Calculated properties

[PBEsol] AlY2 (space group No. 140): calculated band gap = 0.00 eV
[HSE06] Mo3GaC2 (space group P63/mmc): calculated band gap = 0.00 eV
[HSE12] MnP-type nickel monosilicide (space group No. 62), +2% uniaxial deformation along [100]: calculated band gap = 0.00 eV; vs measured: unstrained NiSi (Pnma): band gap 0 eV (metallic, no gap)
[optB86b-vdW] Bi2Pd8PtNi (space group No. 12): calculated band gap = 0.00 eV